Relaxed structures from a DFT study of C on N's site next to C on N's site in Si3N4 (P63/m)

They can include metastable forms and reference structures, such as a clean host or a free molecule. Learned potentials proposed many of the starting structures, and made any amorphous part.

A periodic cell (C2N94Si72), relaxed in HSE06:
168
Lattice="0 -13.1593 0 11.3963 -6.5797 0 -3.7988 6.5797 11.6104" pbc="T T T"
N 8.614 -15.321 0.721
Si 5.385 -14.693 0.721
Si 10.022 -14.314 0.714
N 5.147 -12.983 0.708
N 1.362 -11.198 0.721
N 8.988 -11.235 0.725
Si -0.214 -10.482 0.714
N -0.001 -8.773 0.703
N 4.769 -8.748 0.725
Si 1.585 -8.103 0.714
N 1.417 -6.38 0.721
N 9.032 -6.337 0.725
N 5.176 -4.547 0.708
Si 3.576 -3.899 0.721
N 1.071 -2.211 0.708
N 3.798 -2.194 0.73
Si 2.432 -1.149 0.721
Si 7.39 -10.561 0.796
Si 9.248 -8.059 0.796
Si 6.152 -7.7 0.796
C 7.596 -8.773 1.336
N 10.375 -17.536 2.172
Si 7.81 -15.811 2.177
N 6.224 -15.115 2.18
N 2.378 -13.37 2.18
N 10.015 -13.378 2.172
Si 5.125 -12.07 2.177
Si 9.837 -11.659 2.173
Si 2.188 -11.649 2.177
N 6.579 -11.191 2.175
N 3.781 -10.985 2.176
Si 3.977 -9.271 2.173
N 2.399 -8.565 2.172
N 10.198 -8.446 2.175
N 6.012 -6.683 2.175
Si 1.395 -5.439 2.177
Si 8.975 -5.39 2.173
Si 5.977 -4.984 2.177
N 0.023 -4.393 2.176
N 2.79 -4.414 2.18
N 7.589 -4.363 2.176
Si 0.291 -2.686 2.177
C 7.596 -8.773 3.014
N 8.612 -15.321 3.633
Si 5.385 -14.693 3.641
Si 10.022 -14.314 3.63
N 5.147 -12.983 3.647
N 1.363 -11.2 3.633
N 8.989 -11.233 3.621
Si 7.389 -10.561 3.553
Si -0.214 -10.482 3.63
N -0.001 -8.773 3.634
N 4.77 -8.749 3.621
Si 1.585 -8.103 3.63
Si 9.248 -8.059 3.553
Si 6.152 -7.7 3.554
N 1.418 -6.379 3.633
N 9.031 -6.337 3.621
N 5.175 -4.547 3.647
Si 3.575 -3.898 3.641
N 1.071 -2.21 3.647
N 3.798 -2.194 3.638
Si 2.433 -1.149 3.641
N 6.584 -10.981 5.041
N 6.191 -6.792 5.041
N -1.381 -1.967 5.041
Si 5.17 -12.006 5.071
Si 2.204 -11.643 5.085
N 3.793 -10.966 5.082
Si 3.994 -9.253 5.076
N 2.411 -8.555 5.086
N -1.396 -6.794 5.086
Si 1.381 -5.429 5.085
Si 8.983 -5.414 5.076
Si -1.583 -5.074 5.076
Si 6.01 -5.056 5.071
N 0.001 -4.391 5.082
N 2.781 -4.41 5.093
N 7.599 -4.383 5.082
Si 0.213 -2.678 5.071
Si 7.808 -2.668 5.085
N 6.225 -1.967 5.094
N 2.388 -0.205 5.093
N -1.018 2.188 5.086
N 7.597 -8.773 6.415
N 8.609 -15.329 6.54
N 5.214 -12.95 6.529
N 1.371 -11.198 6.54
N 8.971 -11.196 6.522
Si -0.209 -10.486 6.537
Si 7.39 -10.494 6.495
N -0.001 -8.773 6.543
N 4.811 -8.752 6.522
Si 1.586 -8.097 6.537
Si 9.19 -8.092 6.495
Si -1.38 -7.737 6.537
Si 6.21 -7.734 6.495
N 1.413 -6.372 6.54
N 9.007 -6.372 6.522
N 5.171 -4.622 6.529
Si 3.59 -3.911 6.543
N 1.008 -2.168 6.529
Si 5.388 -1.515 6.543
Si 2.415 -1.156 6.543
N 3.798 -2.194 6.558
Si 5.183 -12.002 7.977
N 3.8 -10.967 7.981
N 6.582 -10.976 7.956
Si 4.008 -9.252 7.977
N 2.424 -8.548 7.985
N -1.408 -6.785 7.985
N 6.197 -6.793 7.956
Si 1.381 -5.42 7.989
Si -1.591 -5.062 7.977
Si 6.007 -5.069 7.977
N -0.002 -4.385 7.981
N 2.782 -4.394 8.002
N 7.595 -4.389 7.981
Si 0.203 -2.67 7.977
Si 7.8 -2.673 7.989
N -1.385 -1.972 7.956
N 6.211 -1.973 8.002
N 2.4 -0.214 8.002
Si -2.42 1.153 7.977
Si 2.212 1.512 7.989
N -1.019 2.173 7.985
Si 7.388 -10.484 9.412
N -0.001 -8.773 9.439
N 4.816 -8.751 9.426
N 7.596 -8.773 9.387
Si 1.59 -8.094 9.436
Si -1.384 -7.735 9.436
Si 6.219 -7.737 9.412
N 1.414 -6.368 9.438
N -2.429 -4.612 9.425
N 5.171 -4.624 9.433
N 1.007 -2.168 9.433
Si -2.214 -1.519 9.412
N -2.391 0.203 9.425
N 5.215 0.211 9.433
N 1.374 1.958 9.438
Si -0.208 2.669 9.436
N -2.792 4.409 9.438
Si 3.592 -3.915 9.463
N 3.798 -2.194 9.542
Si 5.391 -1.512 9.463
Si 2.41 -1.155 9.463
Si 5.186 -11.992 10.88
N 3.802 -10.962 10.881
N 6.58 -10.968 10.866
Si 4.012 -9.247 10.88
N 2.43 -8.544 10.881
N -1.415 -6.782 10.881
N 6.204 -6.796 10.866
Si 1.371 -5.425 10.894
Si -1.597 -5.061 10.88
Si 6.014 -5.076 10.88
N -0.007 -4.386 10.881
N 2.784 -4.4 10.919
N 7.598 -4.393 10.881
Si 0.193 -2.672 10.88
Si 7.81 -2.68 10.895
N -1.391 -1.976 10.866
N 6.215 -1.968 10.919
N 2.394 -0.213 10.919
Si -2.418 1.148 10.88
Si 2.213 1.524 10.895
N -1.018 2.165 10.881

A periodic cell (C2N94Si72, charge -2), relaxed in HSE06:
168
Lattice="0 -13.1593 0 11.3963 -6.5797 0 -3.7988 6.5797 11.6104" pbc="T T T"
N 8.63 -15.398 0.698
Si 5.408 -14.679 0.726
Si 10.008 -14.303 0.727
N 5.229 -12.954 0.729
N 1.368 -11.217 0.726
N 8.986 -11.105 0.701
Si -0.213 -10.49 0.723
Si 7.396 -10.473 0.726
N 0.001 -8.794 0.677
N 4.811 -8.755 0.726
N 7.585 -8.755 0.73
Si 1.577 -8.1 0.731
Si 9.182 -8.097 0.727
Si 6.203 -7.726 0.73
N 1.443 -6.374 0.693
N 8.983 -6.375 0.717
N 5.164 -4.603 0.72
Si 3.577 -3.891 0.725
N 3.815 -2.178 0.709
N 1.02 -2.134 0.718
Si 2.435 -1.143 0.723
N 0.001 -4.319 2.141
N 10.381 -17.601 2.169
Si 7.84 -15.826 2.181
N 6.241 -15.13 2.177
N 2.415 -13.366 2.178
C 9.949 -13.345 2.171
Si 5.2 -12.01 2.182
Si 2.215 -11.645 2.177
Si 9.816 -11.619 2.176
N 3.814 -10.985 2.179
N 6.592 -10.979 2.181
Si 3.993 -9.266 2.172
N 2.399 -8.64 2.154
N 10.027 -8.506 2.178
N 6.165 -6.776 2.176
Si 1.346 -5.434 2.181
Si 8.962 -5.429 2.173
Si 5.995 -5.049 2.178
N 2.758 -4.351 2.154
N 7.587 -4.388 2.175
Si 0.217 -2.642 2.175
Si 5.4 -14.691 3.628
Si 10.049 -14.306 3.625
N 5.23 -12.964 3.629
N 1.368 -11.234 3.628
Si -0.219 -10.518 3.631
Si 7.402 -10.473 3.634
N 4.802 -8.76 3.625
N 7.581 -8.754 3.627
Si 1.579 -8.121 3.63
Si 9.18 -8.095 3.629
Si 6.194 -7.729 3.624
C 1.445 -6.394 3.635
N 8.98 -6.373 3.628
N 5.153 -4.609 3.629
Si 3.554 -3.914 3.625
N 3.807 -2.192 3.63
N 1.014 -2.138 3.636
Si 2.432 -1.151 3.633
N 8.637 -15.389 3.652
N 8.996 -11.099 3.652
N -0.003 -8.841 3.665
Si 5.191 -12.013 5.076
Si 2.213 -11.643 5.079
N 3.81 -10.985 5.076
N 6.583 -10.984 5.08
Si 3.999 -9.267 5.08
N 2.408 -8.634 5.105
N -1.444 -6.786 5.113
N 6.166 -6.785 5.077
Si 1.386 -5.436 5.079
Si 8.96 -5.437 5.083
Si -1.579 -5.06 5.075
Si 5.986 -5.06 5.08
N -0.003 -4.366 5.129
N 7.58 -4.402 5.096
N 2.765 -4.341 5.108
Si 0.211 -2.669 5.083
Si 7.817 -2.689 5.081
N 6.23 -1.977 5.086
N -1.37 -1.943 5.08
N 2.412 -0.205 5.089
N -1.022 2.133 5.088
N 8.617 -15.352 6.543
N 5.224 -12.956 6.53
N 1.365 -11.205 6.531
N 8.972 -11.185 6.54
Si -0.217 -10.487 6.524
Si 7.392 -10.491 6.531
N -0.008 -8.774 6.546
N 4.818 -8.765 6.527
N 7.594 -8.774 6.525
Si 1.588 -8.098 6.523
Si 9.185 -8.102 6.53
Si -1.388 -7.731 6.535
Si 6.211 -7.738 6.523
N 8.986 -6.382 6.536
N 5.162 -4.606 6.536
Si 3.582 -3.888 6.539
N 1.017 -2.154 6.539
Si 5.4 -1.519 6.534
Si 2.425 -1.148 6.537
N 1.43 -6.374 6.567
N 3.809 -2.176 6.557
Si 5.178 -12.007 7.978
N 3.796 -10.972 7.971
N 6.579 -10.989 7.982
Si 4.004 -9.257 7.975
N 2.423 -8.556 7.986
N -1.416 -6.783 7.992
N 6.176 -6.787 7.969
Si 1.388 -5.426 7.993
Si -1.589 -5.059 7.983
Si 6 -5.062 7.983
N 0.003 -4.387 8.003
N 2.778 -4.387 7.995
N 7.593 -4.392 7.987
Si 0.212 -2.673 7.982
Si 7.812 -2.68 7.989
N -1.374 -1.972 7.98
N 6.231 -1.969 7.988
N 2.394 -0.202 7.991
Si -2.424 1.15 7.981
Si 2.204 1.519 7.98
N -1.023 2.172 7.978
Si 7.384 -10.487 9.434
N 0.003 -8.768 9.43
N 4.818 -8.772 9.421
N 7.592 -8.773 9.414
Si 1.596 -8.097 9.434
Si -1.377 -7.73 9.435
Si 6.208 -7.734 9.423
N 1.42 -6.373 9.448
N -2.426 -4.609 9.436
N 5.173 -4.603 9.431
Si 3.591 -3.903 9.441
N 1.017 -2.17 9.435
N 3.8 -2.187 9.445
Si -2.212 -1.521 9.433
Si 5.392 -1.52 9.436
Si 2.418 -1.153 9.438
N -2.385 0.203 9.424
N 5.202 0.201 9.426
N 1.365 1.969 9.428
Si -0.217 2.68 9.427
N -2.778 4.407 9.438
N 6.166 -6.786 10.849
Si 5.171 -12.011 10.879
N 3.787 -10.983 10.86
N 6.579 -11.006 10.877
Si 4.014 -9.272 10.878
N 2.433 -8.554 10.88
N -1.391 -6.778 10.88
Si 1.384 -5.422 10.893
Si -1.589 -5.058 10.887
Si 6.008 -5.062 10.893
N 0.002 -4.385 10.892
N 2.778 -4.395 10.889
N 7.603 -4.385 10.87
Si 0.204 -2.669 10.886
Si 7.812 -2.673 10.892
N -1.376 -1.975 10.876
N 6.23 -1.955 10.885
N 2.372 -0.204 10.886
Si -2.413 1.151 10.881
Si 2.196 1.519 10.882
N -1.021 2.193 10.873

A periodic cell (C2N94Si72), relaxed in DD-r2SCAN (24.8% exact exchange):
168
Lattice="0 -13.1054 0 11.3496 -6.5527 0 -3.7832 6.5527 11.5686" pbc="T T T"
N 8.577 -15.259 0.719
Si 5.362 -14.629 0.718
Si 9.98 -14.258 0.712
N 5.126 -12.927 0.706
N 1.359 -11.153 0.719
N 8.955 -11.19 0.722
Si -0.21 -10.439 0.712
N -0.001 -8.737 0.701
N 4.747 -8.714 0.722
Si 1.578 -8.068 0.712
N 1.412 -6.352 0.719
N 8.995 -6.308 0.722
N 5.158 -4.529 0.706
Si 3.565 -3.883 0.718
N 1.064 -2.203 0.706
N 3.782 -2.185 0.727
Si 2.42 -1.147 0.718
Si 7.362 -10.52 0.792
Si 9.211 -8.022 0.792
Si 6.124 -7.67 0.792
C 7.566 -8.737 1.323
N 10.335 -17.462 2.165
Si 7.775 -15.745 2.169
N 6.197 -15.051 2.173
N 2.369 -13.318 2.173
N 9.975 -13.326 2.165
Si 5.106 -12.018 2.17
Si 2.18 -11.604 2.169
Si 9.798 -11.613 2.166
N 6.554 -11.144 2.167
N 3.765 -10.94 2.168
Si 3.958 -9.233 2.166
N 2.387 -8.529 2.165
N 10.155 -8.41 2.167
N 5.987 -6.658 2.167
Si 1.392 -5.415 2.169
Si 8.94 -5.366 2.166
Si 5.954 -4.967 2.17
N 0.024 -4.375 2.168
N 2.782 -4.395 2.173
N 7.558 -4.345 2.168
Si 0.287 -2.674 2.17
C 7.566 -8.737 3.012
Si 7.362 -10.52 3.542
Si 9.211 -8.022 3.542
Si 6.124 -7.67 3.542
N 8.575 -15.259 3.62
Si 5.362 -14.63 3.628
Si 9.979 -14.258 3.617
N 5.126 -12.927 3.634
N 1.359 -11.155 3.62
N 8.955 -11.189 3.609
Si -0.21 -10.44 3.617
N -0.001 -8.737 3.621
N 4.748 -8.715 3.609
Si 1.578 -8.067 3.617
N 1.413 -6.351 3.62
N 8.994 -6.308 3.608
N 5.157 -4.53 3.634
Si 3.564 -3.883 3.628
N 1.064 -2.202 3.634
N 3.782 -2.185 3.625
Si 2.421 -1.147 3.628
N 6.559 -10.936 5.023
N 6.165 -6.766 5.023
N -1.376 -1.957 5.023
Si 5.15 -11.955 5.053
Si 2.196 -11.598 5.067
N 3.777 -10.922 5.064
Si 3.975 -9.215 5.058
N 2.399 -8.519 5.068
N -1.39 -6.768 5.068
Si 1.378 -5.405 5.067
Si 8.948 -5.389 5.058
Si -1.575 -5.056 5.058
Si 5.986 -5.037 5.053
N 0.002 -4.373 5.064
N 2.772 -4.39 5.075
N 7.568 -4.364 5.064
Si 0.21 -2.667 5.053
Si 7.774 -2.656 5.067
N 6.198 -1.958 5.075
N 2.378 -0.207 5.075
N -1.012 2.18 5.068
N 7.566 -8.737 6.394
N 8.572 -15.267 6.516
N 5.193 -12.894 6.506
N 1.368 -11.153 6.516
N 8.937 -11.151 6.498
Si 7.362 -10.451 6.472
Si -0.205 -10.443 6.514
N -0.001 -8.737 6.52
N 4.79 -8.718 6.498
Si 1.579 -8.061 6.514
Si 9.151 -8.057 6.472
Si -1.376 -7.707 6.514
Si 6.183 -7.704 6.472
N 1.407 -6.344 6.516
N 8.97 -6.343 6.498
N 5.152 -4.604 6.506
Si 3.578 -3.895 6.52
N 1.003 -2.161 6.506
N 3.782 -2.185 6.534
Si 5.365 -1.506 6.52
Si 2.404 -1.153 6.52
Si 5.163 -11.951 7.948
N 6.557 -10.929 7.928
Si 3.989 -9.213 7.949
N 6.172 -6.768 7.928
Si 5.984 -5.05 7.948
Si -1.583 -5.044 7.949
Si 0.2 -2.659 7.948
N -1.381 -1.962 7.928
Si -2.408 1.151 7.949
N 3.785 -10.922 7.953
N 2.413 -8.512 7.956
N -1.402 -6.76 7.956
Si 1.377 -5.396 7.96
N -0.001 -4.367 7.953
N 2.773 -4.375 7.973
N 7.564 -4.37 7.953
Si 7.766 -2.662 7.961
N 6.184 -1.964 7.974
N 2.391 -0.215 7.973
Si 2.204 1.504 7.96
N -1.012 2.165 7.956
Si 7.36 -10.442 9.379
N -0.001 -8.737 9.405
N 4.795 -8.716 9.392
N 7.566 -8.737 9.354
Si 1.583 -8.059 9.402
Si -1.38 -7.705 9.402
Si 6.192 -7.707 9.379
N 1.408 -6.34 9.404
N -2.417 -4.594 9.392
N 5.153 -4.605 9.399
Si 3.58 -3.899 9.429
N 1.001 -2.161 9.399
Si -2.205 -1.51 9.379
Si 5.369 -1.503 9.429
Si 2.399 -1.152 9.429
N -2.381 0.204 9.392
N 5.194 0.212 9.399
N 1.371 1.95 9.404
Si -0.205 2.657 9.402
N -2.781 4.389 9.404
N 3.782 -2.185 9.506
Si 5.166 -11.941 10.841
N 3.787 -10.917 10.841
N 6.556 -10.922 10.827
Si 3.993 -9.209 10.841
N 2.418 -8.508 10.842
N -1.409 -6.757 10.842
N 6.179 -6.77 10.827
Si 5.991 -5.058 10.841
Si -1.589 -5.043 10.841
N -0.007 -4.368 10.841
N 7.568 -4.375 10.841
Si 0.19 -2.661 10.841
N -1.387 -1.967 10.827
Si -2.406 1.145 10.841
N -1.012 2.158 10.842
Si 1.366 -5.401 10.855
N 2.775 -4.381 10.879
Si 7.776 -2.669 10.855
N 6.188 -1.959 10.879
N 2.384 -0.214 10.879
Si 2.205 1.516 10.855

A periodic cell (C2N94Si72, charge -2), relaxed in DD-r2SCAN (24.8% exact exchange):
168
Lattice="0 -13.1054 0 11.3496 -6.5527 0 -3.7832 6.5527 11.5686" pbc="T T T"
N 8.591 -15.338 0.696
Si 5.385 -14.616 0.724
Si 9.963 -14.247 0.726
N 5.207 -12.898 0.726
N 1.364 -11.171 0.723
N 8.951 -11.06 0.699
Si -0.21 -10.447 0.721
Si 7.368 -10.43 0.724
N 0 -8.757 0.676
N 4.789 -8.721 0.724
N 7.553 -8.718 0.728
Si 1.569 -8.064 0.729
Si 9.143 -8.061 0.725
Si 6.175 -7.697 0.728
N 1.437 -6.345 0.692
N 8.946 -6.346 0.715
N 5.145 -4.585 0.718
Si 3.565 -3.875 0.722
N 3.799 -2.168 0.707
N 1.014 -2.127 0.716
Si 2.422 -1.141 0.721
N 2.386 -8.604 2.147
N 0.001 -4.303 2.135
N 2.75 -4.329 2.146
N 10.339 -17.527 2.162
Si 7.804 -15.762 2.173
N 6.213 -15.067 2.169
N 2.404 -13.314 2.171
C 9.902 -13.294 2.164
Si 5.181 -11.959 2.174
Si 2.206 -11.6 2.17
Si 9.776 -11.574 2.168
N 3.797 -10.941 2.171
N 6.567 -10.932 2.173
Si 3.973 -9.228 2.165
N 9.983 -8.471 2.17
N 6.139 -6.751 2.169
Si 1.346 -5.408 2.174
Si 8.927 -5.405 2.166
Si 5.97 -5.031 2.171
N 7.555 -4.372 2.168
Si 0.213 -2.632 2.168
N 8.597 -15.33 3.64
Si 5.377 -14.627 3.615
Si 10.001 -14.251 3.612
N 5.208 -12.908 3.617
N 1.364 -11.188 3.616
N 8.961 -11.054 3.639
Si -0.216 -10.474 3.618
Si 7.374 -10.431 3.621
N 4.78 -8.726 3.613
N 7.549 -8.718 3.615
Si 1.571 -8.085 3.618
Si 9.141 -8.059 3.616
Si 6.166 -7.7 3.612
C 1.445 -6.365 3.622
N 8.943 -6.345 3.616
N 5.134 -4.591 3.617
Si 3.543 -3.897 3.613
N 3.792 -2.182 3.618
N 1.007 -2.132 3.624
Si 2.42 -1.149 3.62
N -0.004 -8.803 3.652
Si 5.171 -11.962 5.058
Si 2.204 -11.598 5.061
N 3.793 -10.94 5.059
N 6.558 -10.938 5.062
Si 3.979 -9.229 5.062
N 2.395 -8.599 5.088
N -1.44 -6.761 5.095
N 6.14 -6.76 5.06
Si 1.383 -5.412 5.06
Si 8.924 -5.412 5.065
Si -1.572 -5.042 5.057
Si 5.962 -5.043 5.063
N 7.548 -4.385 5.079
N -0.003 -4.349 5.11
N 2.755 -4.321 5.09
Si 0.207 -2.659 5.065
Si 7.781 -2.679 5.064
N 6.202 -1.968 5.068
N -1.367 -1.935 5.063
N 2.401 -0.207 5.071
N -1.016 2.127 5.07
N 8.579 -15.291 6.52
N 5.202 -12.9 6.507
N 1.361 -11.16 6.508
N 8.937 -11.14 6.517
Si -0.214 -10.445 6.501
Si 7.364 -10.448 6.508
N -0.008 -8.738 6.523
N 4.796 -8.731 6.504
N 7.562 -8.738 6.502
Si 1.58 -8.063 6.5
Si 9.146 -8.066 6.507
Si -1.385 -7.702 6.512
Si 6.183 -7.708 6.5
N 8.949 -6.353 6.513
N 1.424 -6.346 6.544
N 5.143 -4.588 6.514
Si 3.569 -3.872 6.516
N 3.793 -2.167 6.534
N 1.01 -2.147 6.516
Si 5.376 -1.511 6.511
Si 2.412 -1.146 6.514
Si 5.158 -11.956 7.95
N 3.779 -10.927 7.943
Si 3.985 -9.219 7.947
N 6.15 -6.762 7.941
N 6.553 -10.943 7.953
N 2.41 -8.52 7.958
N -1.41 -6.758 7.963
Si 1.383 -5.402 7.964
Si -1.582 -5.041 7.955
Si 5.976 -5.044 7.955
N 0.003 -4.369 7.974
N 2.768 -4.368 7.967
N 7.561 -4.374 7.959
Si 0.208 -2.662 7.954
Si 7.777 -2.669 7.961
N -1.371 -1.962 7.952
N 6.202 -1.96 7.96
N 2.383 -0.204 7.963
Si -2.413 1.147 7.953
Si 2.195 1.51 7.952
N -1.017 2.164 7.95
Si 7.356 -10.444 9.401
N 0.003 -8.732 9.396
N 4.795 -8.738 9.387
N 7.561 -8.737 9.381
Si 1.588 -8.062 9.4
Si -1.373 -7.701 9.402
Si 6.18 -7.704 9.39
N 1.413 -6.344 9.414
N -2.415 -4.591 9.403
N 5.153 -4.586 9.397
Si 3.579 -3.887 9.408
N 1.01 -2.163 9.401
N 3.784 -2.178 9.412
Si -2.204 -1.512 9.4
Si 5.369 -1.511 9.403
Si 2.405 -1.15 9.405
N -2.376 0.204 9.391
N 5.18 0.203 9.392
N 1.361 1.96 9.395
Si -0.213 2.668 9.394
N -2.769 4.388 9.405
Si 5.151 -11.96 10.84
N 6.553 -10.959 10.839
N 3.771 -10.939 10.821
Si 3.994 -9.234 10.839
N 2.421 -8.518 10.841
N -1.386 -6.753 10.841
N 6.139 -6.76 10.811
Si -1.583 -5.04 10.848
N 7.572 -4.368 10.832
Si 0.2 -2.658 10.847
N -1.373 -1.966 10.837
N 6.202 -1.946 10.847
N 2.361 -0.206 10.848
Si -2.402 1.148 10.843
Si 2.187 1.51 10.844
N -1.015 2.185 10.835
Si 1.38 -5.398 10.855
Si 5.984 -5.043 10.855
N 0.002 -4.368 10.853
N 2.768 -4.375 10.851
Si 7.777 -2.661 10.854

A periodic cell (C2N94Si72, charge -2), relaxed in r2SCAN:
168
Lattice="0 -13.173 0 11.4081 -6.5865 0 -3.8027 6.5865 11.6245" pbc="T T T"
N 8.636 -15.416 0.7
Si 5.412 -14.691 0.727
Si 10.015 -14.319 0.73
N 5.234 -12.965 0.73
N 1.371 -11.229 0.727
N 8.997 -11.118 0.702
Si -0.211 -10.501 0.724
Si 7.406 -10.484 0.727
N 0 -8.802 0.68
N 4.814 -8.765 0.727
N 7.592 -8.764 0.731
Si 1.578 -8.106 0.732
Si 9.19 -8.102 0.728
Si 6.207 -7.737 0.732
N 1.444 -6.378 0.695
N 8.992 -6.379 0.719
N 5.171 -4.609 0.721
Si 3.584 -3.895 0.726
N 3.818 -2.179 0.711
N 1.019 -2.138 0.719
Si 2.434 -1.147 0.725
N 0.001 -4.326 2.145
N 10.393 -17.618 2.173
Si 7.844 -15.843 2.184
N 6.245 -15.145 2.18
N 2.416 -13.382 2.181
C 9.953 -13.362 2.175
Si 5.207 -12.02 2.185
Si 2.217 -11.66 2.181
Si 9.826 -11.635 2.179
N 3.817 -10.997 2.182
N 6.601 -10.99 2.184
Si 3.993 -9.275 2.175
N 2.399 -8.647 2.157
N 10.035 -8.515 2.181
N 6.17 -6.786 2.18
Si 1.353 -5.437 2.186
Si 8.973 -5.433 2.176
Si 6.001 -5.058 2.181
N 2.764 -4.353 2.157
N 7.594 -4.394 2.178
Si 0.214 -2.646 2.179
Si 5.404 -14.702 3.633
Si 10.052 -14.323 3.629
N 5.235 -12.974 3.634
N 1.37 -11.245 3.633
Si -0.217 -10.527 3.635
Si 7.412 -10.485 3.639
N 4.804 -8.77 3.63
N 7.588 -8.763 3.632
Si 1.579 -8.125 3.635
Si 9.188 -8.1 3.633
Si 6.198 -7.74 3.629
C 1.452 -6.398 3.639
N 8.989 -6.378 3.633
N 5.16 -4.615 3.634
Si 3.561 -3.917 3.63
N 3.811 -2.193 3.635
N 1.013 -2.142 3.641
Si 2.432 -1.155 3.638
N 8.641 -15.407 3.657
N 9.006 -11.113 3.657
N -0.004 -8.848 3.669
Si 5.198 -12.023 5.082
Si 2.215 -11.658 5.086
N 3.813 -10.996 5.083
N 6.591 -10.995 5.087
Si 3.999 -9.276 5.087
N 2.408 -8.641 5.112
N -1.447 -6.795 5.119
N 6.171 -6.795 5.084
Si 1.391 -5.441 5.084
Si 8.971 -5.44 5.089
Si -1.581 -5.067 5.082
Si 5.993 -5.069 5.087
N -0.003 -4.372 5.134
N 7.587 -4.408 5.103
N 2.769 -4.344 5.114
Si 0.208 -2.672 5.09
Si 7.821 -2.692 5.088
N 6.234 -1.978 5.093
N -1.374 -1.944 5.087
N 2.413 -0.208 5.095
N -1.022 2.137 5.095
N 5.229 -12.967 6.539
N 1.368 -11.218 6.539
N 8.982 -11.197 6.549
Si -0.215 -10.499 6.533
Si 7.402 -10.502 6.539
N 4.82 -8.775 6.536
N 7.601 -8.783 6.533
Si 1.588 -8.104 6.532
Si 9.193 -8.107 6.538
Si -1.392 -7.741 6.543
Si 6.215 -7.748 6.532
N 8.996 -6.387 6.545
N 5.169 -4.612 6.545
Si 3.588 -3.893 6.547
N 1.015 -2.157 6.547
Si 5.404 -1.518 6.542
Si 2.424 -1.152 6.546
N 8.623 -15.369 6.551
N -0.008 -8.783 6.554
N 1.432 -6.379 6.575
N 3.812 -2.179 6.565
Si 5.185 -12.017 7.988
N 3.799 -10.984 7.982
N 6.587 -11 7.992
Si 4.005 -9.266 7.986
N 2.423 -8.564 7.996
N -1.418 -6.792 8.002
N 6.181 -6.796 7.979
Si 1.39 -5.43 8.003
Si -1.59 -5.067 7.993
Si 6.006 -5.07 7.993
N 0.003 -4.391 8.012
N 2.782 -4.392 8.005
N 7.6 -4.397 7.997
Si 0.209 -2.675 7.992
Si 7.817 -2.682 7.999
N -1.378 -1.972 7.99
N 6.235 -1.97 7.998
N 2.395 -0.204 8.001
Si -2.425 1.153 7.991
Si 2.206 1.518 7.99
N -1.023 2.175 7.989
Si 7.394 -10.498 9.446
N 0.003 -8.777 9.442
N 4.82 -8.782 9.433
N 7.6 -8.782 9.426
Si 1.596 -8.103 9.446
Si -1.38 -7.74 9.447
Si 6.212 -7.743 9.436
N -2.428 -4.615 9.448
N 5.179 -4.61 9.442
N 1.016 -2.174 9.447
Si -2.216 -1.52 9.445
Si 5.397 -1.519 9.448
N -2.388 0.205 9.437
N 5.208 0.204 9.438
N 1.367 1.969 9.44
Si -0.215 2.682 9.439
N -2.783 4.411 9.45
N 1.421 -6.377 9.459
Si 3.597 -3.908 9.453
N 3.804 -2.19 9.457
Si 2.418 -1.156 9.45
Si 5.178 -12.022 10.893
N 3.79 -10.995 10.874
N 6.587 -11.016 10.891
Si 4.015 -9.281 10.892
N 2.434 -8.561 10.894
N -1.393 -6.787 10.894
N 6.171 -6.794 10.864
Si 1.388 -5.426 10.907
Si -1.591 -5.066 10.901
Si 6.014 -5.069 10.907
N 0.002 -4.39 10.905
N 2.782 -4.398 10.903
N 7.611 -4.39 10.885
Si 0.201 -2.671 10.899
Si 7.817 -2.675 10.906
N -1.38 -1.976 10.89
N 6.235 -1.956 10.899
N 2.373 -0.207 10.9
Si -2.414 1.154 10.896
Si 2.198 1.518 10.896
N -1.021 2.196 10.887
